Computed values

trigonal KVTeO6 in P-31c, no. 163
functional: r2SCAN
number of 3p electrons per potassium atom in filled states: 6.0
occupied K 3p band center relative to the valence band maximum: -10.10 eV
number of 3d electrons per vanadium atom in filled states: 2.8
occupied V 3d band center relative to the valence band maximum: -2.99 eV
number of 5s electrons per tellurium atom in filled states: 0.7
occupied Te 5s band center relative to the valence band maximum: -8.57 eV

orthorhombic BaAu2Te2 in Pnma, no. 62
functional: r²SCAN+rVV10
number of 5p electrons per barium atom in filled states: 6.0
occupied Ba 5p band center relative to the valence band maximum: -13.90 eV
number of 5d electrons per gold atom in filled states: 9.8
occupied Au 5d band center relative to the valence band maximum: -4.35 eV
number of 5s electrons per tellurium atom in filled states: 1.9
occupied Te 5s band center relative to the valence band maximum: -11.71 eV

monoclinic Hf2ZnAl2 in C2/m, no. 12
functional: r2SCAN
number of 5d electrons per hafnium atom in filled states: 3.2
centre of gravity of the occupied Hf 5d states with respect to the Fermi energy: -1.84 eV
number of 3d electrons per zinc atom in filled states: 9.9
centre of gravity of the occupied Zn 3d states with respect to the Fermi energy: -7.72 eV
number of 3p electrons per aluminum atom in filled states: 2.6
centre of gravity of the occupied Al 3p states with respect to the Fermi energy: -2.90 eV

orthorhombic LaCu5Ga7 in Imm2, no. 44
functional: r2SCAN
number of 5d electrons per lanthanum atom in filled states: 2.6
centre of gravity of the occupied La 5d states with respect to the Fermi energy: -2.93 eV
number of 4f electrons per lanthanum atom in filled states: 0.2
centre of gravity of the occupied La 4f states with respect to the Fermi energy: -2.00 eV
number of 3d electrons per copper atom in filled states: 9.7
centre of gravity of the occupied Cu 3d states with respect to the Fermi energy: -3.63 eV

monoclinic Sr4Ga2O7 in P2_1/c, no. 14
functional: r2SCAN
number of 4s electrons per gallium atom in filled states: 0.5
occupied Ga 4s band center relative to the valence band maximum: -4.81 eV
number of 4p electrons per gallium atom in filled states: 0.8
occupied Ga 4p band center relative to the valence band maximum: -2.51 eV
number of 2p electrons per oxygen atom in filled states: 5.2
occupied O 2p band center relative to the valence band maximum: -1.30 eV

Y3CoAl3 in C2/m
functional: r2SCAN
number of 4d electrons per yttrium atom in filled states: 2.1
centre of gravity of the occupied Y 4d states with respect to the Fermi energy: -1.70 eV
number of 3d electrons per cobalt atom in filled states: 7.9
centre of gravity of the occupied Co 3d states with respect to the Fermi energy: -1.99 eV
number of 3p electrons per aluminum atom in filled states: 2.3
centre of gravity of the occupied Al 3p states with respect to the Fermi energy: -2.19 eV

cubic TaNbMo2 in Fm-3m, no. 225
functional: r2SCAN
number of 5d electrons per tantalum atom in filled states: 3.9
centre of gravity of the occupied Ta 5d states with respect to the Fermi energy: -2.04 eV
number of 4d electrons per niobium atom in filled states: 4.2
centre of gravity of the occupied Nb 4d states with respect to the Fermi energy: -2.09 eV
number of 4d electrons per molybdenum atom in filled states: 5.3
centre of gravity of the occupied Mo 4d states with respect to the Fermi energy: -1.98 eV

BaNi2In3 in Cmcm
functional: r2SCAN
number of 5p electrons per indium atom in filled states: 2.5
centre of gravity of the occupied In 5p states with respect to the Fermi energy: -2.84 eV

orthorhombic CuScSnTe3 in Cmcm, no. 63
functional: r²SCAN+rVV10
number of 5p electrons per tin atom in filled states: 1.8
number of 5s electrons per tellurium atom in filled states: 1.8
occupied Te 5s band center relative to the valence band maximum: -11.53 eV
number of 5p electrons per tellurium atom in filled states: 4.6
occupied Te 5p band center relative to the valence band maximum: -3.00 eV

orthorhombic La2Ir2Cu in Immm, no. 71
functional: r2SCAN
number of 3d electrons per copper atom in filled states: 9.7
centre of gravity of the occupied Cu 3d states with respect to the Fermi energy: -2.97 eV

orthorhombic PbVO2(SeO3)F in Pbca, no. 61
functional: r2SCAN
number of 4p electrons per selenium atom in filled states: 2.1
occupied Se 4p band center relative to the valence band maximum: -4.58 eV
number of 2p electrons per oxygen atom in filled states: 4.8
occupied O 2p band center relative to the valence band maximum: -2.45 eV
number of 2p electrons per fluorine atom in filled states: 5.6
occupied F 2p band center relative to the valence band maximum: -3.26 eV

monoclinic Ba6Sb2I3Cl in C2/m, no. 12
functional: r²SCAN+rVV10
number of 5p electrons per barium atom in filled states: 6.0
centre of gravity of the occupied Ba 5p states with respect to the Fermi energy: -14.89 eV
number of 5s electrons per antimony atom in filled states: 1.8
centre of gravity of the occupied Sb 5s states with respect to the Fermi energy: -8.83 eV
number of 5p electrons per antimony atom in filled states: 5.0
centre of gravity of the occupied Sb 5p states with respect to the Fermi energy: -2.03 eV

MnNiPdAl in I-4m2
functional: r2SCAN
number of 3d electrons per manganese atom in filled states: 5.6
centre of gravity of the occupied Mn 3d states with respect to the Fermi energy: -3.12 eV
number of 3d electrons per nickel atom in filled states: 8.9
centre of gravity of the occupied Ni 3d states with respect to the Fermi energy: -2.24 eV
number of 4d electrons per palladium atom in filled states: 9.3
centre of gravity of the occupied Pd 4d states with respect to the Fermi energy: -4.23 eV

hexagonal NaBa4Ge3S10Cl in P6_3, no. 173
functional: r²SCAN+rVV10
number of 5p electrons per barium atom in filled states: 6.0
occupied Ba 5p band center relative to the valence band maximum: -11.88 eV
number of 4s electrons per germanium atom in filled states: 1.2
occupied Ge 4s band center relative to the valence band maximum: -10.24 eV
number of 4p electrons per germanium atom in filled states: 2.2
number of 3p electrons per sulfur atom in filled states: 4.9

tetragonal Y2Cu7Al in P-4m2, no. 115
functional: r2SCAN
number of 4d electrons per yttrium atom in filled states: 2.2
centre of gravity of the occupied Y 4d states with respect to the Fermi energy: -2.45 eV
number of 3d electrons per copper atom in filled states: 9.7
centre of gravity of the occupied Cu 3d states with respect to the Fermi energy: -3.24 eV
number of 3p electrons per aluminum atom in filled states: 2.6
centre of gravity of the occupied Al 3p states with respect to the Fermi energy: -3.15 eV

monoclinic TlAsP2Se6 in P2_1, no. 4
functional: r²SCAN+rVV10
number of 6s electrons per thallium atom in filled states: 1.9
occupied Tl 6s band center relative to the valence band maximum: -4.05 eV
number of 6p electrons per thallium atom in filled states: 1.0
number of 4s electrons per arsenic atom in filled states: 1.9
occupied As 4s band center relative to the valence band maximum: -10.49 eV
number of 4p electrons per arsenic atom in filled states: 2.8